First-principles data

| crystal | space group | case | theory | remark | result |
|---|---|---|---|---|---|
| WMoN2 | P3m1 | (11-20) surface, 8.7 Å film | DFT-PBEsol | - | mean distance to the nearest neighbour 1.979 Å; distance between the film's outermost nuclei 7.585 Å; shortest distance between two atoms 1.921 Å |
| iron diboride | No. 62 | (100)-oriented surface, slab thickness = 9.6 Å | DFT-r2SCAN | - | mean distance to the nearest neighbour 1.798 Å; distance between the film's outermost nuclei 8.360 Å; shortest distance between two atoms 1.651 Å |
| MgCdS2 | R3m | (11-20) surface, 8.1 Å film | DFT-r2SCAN | - | mean distance to the nearest neighbour 2.418 Å; distance between the film's outermost nuclei 6.615 Å; shortest distance between two atoms 2.368 Å |
| AlFeO2Cl2 | No. 25 | free-standing 2D crystal, 2-layer-thick film | rev-vdW-DF2 | not the ground state | mean distance to the nearest neighbour 2.039 Å; height between the outermost atoms 12.96 Å; mean spacing of the layers 7.839 Å |
| molybdenum | - | (111)-oriented surface, slab thickness = 4.5 Å | DFT-PBEsol | - | mean distance to the nearest neighbour 2.445 Å; distance between the film's outermost nuclei 3.090 Å; shortest distance between two atoms 2.384 Å |
| Sb2Se2Te | No. 160 | free-standing 2D crystal, 3-layer-thick film | r2SCAN+D3(BJ) | - | mean distance to the nearest neighbour 2.904 Å; height between the outermost atoms 26.76 Å; mean spacing of the layers 9.911 Å |
| Zn2Al3 | - | (010) film, about 14 Å thick ({110} on the underlying cubic axes), with Sn for the outermost Al | DFT-PBEsol | - | mean distance to the nearest neighbour 2.746 Å; height between the outermost atoms 13.18 Å; distance from a replaced site to the nearest atom of the rest of the film 2.958 Å |
| Ti2BC | - | (100) film, about 9 Å thick (on the ordered crystal's own axes), with Mn for the outermost Ti | DFT-PBEsol | - | mean distance to the nearest neighbour 1.963 Å; height between the outermost atoms 6.859 Å; distance from a replaced site to the nearest atom of the rest of the film 1.919 Å |
| PbAgLi2 | No. 216 | (110)-oriented surface, slab thickness = 9.4 Å | DFT-PBEsol | - | mean distance to the nearest neighbour 2.761 Å; distance between the film's outermost nuclei 7.767 Å; shortest distance between two atoms 2.712 Å |
| GaAl5As6 | C2/m | (100) surface, 13.4 Å film | DFT-PBE | - | mean distance to the nearest neighbour 2.587 Å; distance between the film's outermost nuclei 11.97 Å; shortest distance between two atoms 2.498 Å |
| titanium dioxide | No. 180 | (11-20)-oriented surface, slab thickness = 12.4 Å | DFT-r2SCAN | - | mean distance to the nearest neighbour 1.816 Å; distance between the film's outermost nuclei 10.24 Å; shortest distance between two atoms 1.805 Å |
| NbZrCN | No. 160 | (11-20)-oriented surface, slab thickness = 4.8 Å | DFT-PBEsol | - | mean distance to the nearest neighbour 2.151 Å; distance between the film's outermost nuclei 3.240 Å; shortest distance between two atoms 2.088 Å |
| ordered NiGe0.5Si0.5 | No. 25 | (110)-oriented surface, slab thickness = 6.8 Å | DFT-PBEsol | - | mean distance to the nearest neighbour 2.325 Å; distance between the film's outermost nuclei 4.740 Å; shortest distance between two atoms 2.279 Å |
| Nb3Te4 | No. 176 | (0001)-oriented surface, slab thickness = 3.6 Å | DFT-PBE | - | mean distance to the nearest neighbour 2.752 Å; distance between the film's outermost nuclei 5.129 Å; shortest distance between two atoms 2.748 Å |
| FeMn | No. 221 | (110)-oriented surface, slab thickness = 5.9 Å | DFT-PBEsol | - | mean distance to the nearest neighbour 2.359 Å; distance between the film's outermost nuclei 3.836 Å; shortest distance between two atoms 2.351 Å |
| Mg2PtAg | P4/mmm | (110) surface, 8.8 Å film | DFT-PBEsol | - | mean distance to the nearest neighbour 2.693 Å; distance between the film's outermost nuclei 6.902 Å; shortest distance between two atoms 2.603 Å |
| zinc selenide | No. 129 | free-standing 2D crystal, 1 ML | PBE+D3(BJ) | - | mean distance to the nearest neighbour 2.522 Å; height between the outermost atoms 3.037 Å; lattice constant a 4.026 Å |
| WMoTe4 | Pm | sheet, 2 layers | PBE+D3(BJ) | - | mean distance to the nearest neighbour 2.741 Å; height between the outermost atoms 10.99 Å; mean spacing of the layers 6.834 Å |
| Li3Sb | Pm-3m | (111) surface, 11.8 Å film | DFT (LDA) | - | mean distance to the nearest neighbour 2.847 Å; distance between the film's outermost nuclei 9.432 Å; shortest distance between two atoms 2.816 Å |
| Co2AsI | P-6m2 | (11-20) surface, 10.8 Å film | DFT-PBEsol | - | mean distance to the nearest neighbour 2.386 Å; distance between the film's outermost nuclei 9.778 Å; shortest distance between two atoms 2.251 Å |
| pilsenite (Bi4Te3) | R-3m | (11-20) surface, 4.4 Å film | DFT-PBE | - | mean distance to the nearest neighbour 2.999 Å; distance between the film's outermost nuclei 2.635 Å; shortest distance between two atoms 2.979 Å |
| Zr2HfCN2 | No. 44 | (010)-oriented surface, slab thickness = 9.1 Å | DFT-PBEsol | - | mean distance to the nearest neighbour 2.194 Å; distance between the film's outermost nuclei 6.931 Å; shortest distance between two atoms 2.086 Å |
| indium monotelluride | No. 187 | free-standing 2D crystal, 2-layer-thick film | r2SCAN+D3(BJ) | - | mean distance to the nearest neighbour 2.815 Å; height between the outermost atoms 14.49 Å; mean spacing of the layers 8.946 Å |
| rutile chromium dioxide | No. 136 | (100)-oriented surface, slab thickness = 6.6 Å | DFT-PBEsol | - | mean distance to the nearest neighbour 1.818 Å; distance between the film's outermost nuclei 6.138 Å; shortest distance between two atoms 1.778 Å |
| half-Heusler BiCuMg | - | (110)-oriented surface, slab thickness = 9.0 Å | DFT-PBEsol | - | mean distance to the nearest neighbour 2.671 Å; distance between the film's outermost nuclei 6.935 Å; shortest distance between two atoms 2.559 Å |
| ordered Cd0.5Zn0.5O | No. 26 | (010)-oriented surface, slab thickness = 18.2 Å | DFT-PBE | - | mean distance to the nearest neighbour 2.041 Å; distance between the film's outermost nuclei 16.02 Å; shortest distance between two atoms 1.973 Å |
| Zn3SnMg2S3Se3 | No. 157 | (10-10)-oriented surface, slab thickness = 18.1 Å | DFT-PBE | - | mean distance to the nearest neighbour 2.447 Å; distance between the film's outermost nuclei 17.42 Å; shortest distance between two atoms 2.297 Å |
| nickel monoaluminide | No. 166 | (11-20)-oriented surface, slab thickness = 5.5 Å | DFT-PBE | - | mean distance to the nearest neighbour 2.433 Å; distance between the film's outermost nuclei 4.252 Å; shortest distance between two atoms 2.368 Å |
| FeMnVTi | No. 99 | (110)-oriented surface, slab thickness = 8.1 Å | DFT-PBEsol | doubtful | mean distance to the nearest neighbour 2.377 Å; distance between the film's outermost nuclei 6.337 Å; shortest distance between two atoms 2.313 Å |
| MgS2 | No. 166 | (11-20)-oriented surface, slab thickness = 9.8 Å | DFT-PBEsol | - | mean distance to the nearest neighbour 2.235 Å; distance between the film's outermost nuclei 7.945 Å; shortest distance between two atoms 2.087 Å |
| InGaSeTe | R3m | sheet, 1 layer | r2SCAN+D3(BJ) | - | mean distance to the nearest neighbour 2.633 Å; height between the outermost atoms 5.136 Å; lattice constant a 4.045 Å |
| In5NAs4 | No. 160 | (11-20)-oriented surface, slab thickness = 8.5 Å | DFT-PBE | - | mean distance to the nearest neighbour 2.502 Å; distance between the film's outermost nuclei 7.267 Å; shortest distance between two atoms 2.109 Å |